Compound, Space group, Functional, Remark, "E_mix (ref. Ag7Sn3 and Ag7In3, both C2/m) [meV atom⁻¹]"
Ag7In2Sn, Cm, DFT-r2SCAN, doubtful, -1.272